Task: estimate the DFT-HSE06 result for a Ti substitutional (TiC) in diamond (carbon) (charge +1, spin 1/2, about C1 symmetry, nucleus: Ti with 12 C at 1.81 to 2.61 Å, part of the defect and with the most spin) (remark: transition-metal guests' couplings missed their lab check; much of the isotropic part may be the PAW potential's error; the orbital term is left out, and may be large).
Answer: ⁴⁷Ti hyperfine matrix eigenvalue with the smallest absolute value 3.22 MHz, intermediate-magnitude principal value of the ⁴⁷Ti hyperfine tensor -12.3 MHz, ⁴⁷Ti principal hyperfine coupling constant (largest in magnitude) 17.0 MHz and core-polarization contribution to the ⁴⁷Ti isotropic hyperfine coupling 11.8 MHz

Task: estimate the DFT-HSE06 result for Os on Ti's site in rutile TiO2 in P42/mnm (charge +1, spin 3/2, about D2h symmetry, nucleus: Ti with 6 O at 1.89 to 2.01 Å, 3.02 Å from the atom with the most spin, mean of 2 alike) (remark: hardly checked against measurements for such a metal).
Answer: ⁴⁷Ti hyperfine matrix eigenvalue with the smallest absolute value -2.93 MHz, intermediate-magnitude principal value of the ⁴⁷Ti hyperfine tensor -3.34 MHz, ⁴⁷Ti principal hyperfine coupling constant (largest in magnitude) -4.24 MHz and core-polarization contribution to the ⁴⁷Ti isotropic hyperfine coupling 0.04 MHz

Task: estimate the DFT-HSE06 result for Ti on La's site in hexagonal La2O3 in P-3m1 (charge 0, spin 1/2, about Cs symmetry, nucleus: Ti with 4 O at 1.91 to 2.03 Å, part of the defect and with the most spin) (remark: transition-metal guests' couplings missed their lab check; much of the isotropic part may be the PAW potential's error; the orbital term is left out, and may be large).
Answer: ⁴⁷Ti hyperfine matrix eigenvalue with the smallest absolute value 26.3 MHz, intermediate-magnitude principal value of the ⁴⁷Ti hyperfine tensor 30.0 MHz, ⁴⁷Ti principal hyperfine coupling constant (largest in magnitude) 80.1 MHz and core-polarization contribution to the ⁴⁷Ti isotropic hyperfine coupling 59.7 MHz

Q: What does DFT-HSE06 give for a pair made of Si on the Hf site and Ti on the Hf site (SiHf–TiHf) in ferroelectric orthorhombic hafnium oxide (charge -3, spin 3/2, about C1 symmetry, nucleus: Ti with 7 O at 2.19 to 2.40 Å, part of the defect and with the most spin) (remark: transition-metal guests' couplings missed their lab check; a state with opposed spins is lower; the ground state is unsure; much of the isotropic part may be the PAW potential's error; the electron may be partly the host's own; the orbital term is left out, and may be large)?
A: The ⁴⁷Ti hyperfine matrix eigenvalue with the smallest absolute value is 24.3 MHz, the intermediate-magnitude principal value of the ⁴⁷Ti hyperfine tensor is 28.3 MHz, the ⁴⁷Ti principal hyperfine coupling constant (largest in magnitude) is 29.9 MHz and the core-polarization contribution to the ⁴⁷Ti isotropic hyperfine coupling is 34.3 MHz.

Q: What does DFT-HSE06 give for a pair made of Ti on the Zr site and an O vacancy (TiZr–VO) in m-zirconia (charge 0, spin 1, on the O site with 3 Zr at a mean 2.09 Å, about C1 symmetry, nucleus: Ti with 6 O at 2.04 to 2.28 Å, part of the defect and with the most spin) (remark: transition-metal guests' couplings missed their lab check; much of the isotropic part may be the PAW potential's error; the orbital term is left out, and may be large)?
A: The ⁴⁷Ti hyperfine matrix eigenvalue with the smallest absolute value is 0.76 MHz, the intermediate-magnitude principal value of the ⁴⁷Ti hyperfine tensor is 9.48 MHz, the ⁴⁷Ti principal hyperfine coupling constant (largest in magnitude) is 30.9 MHz and the core-polarization contribution to the ⁴⁷Ti isotropic hyperfine coupling is 35.7 MHz.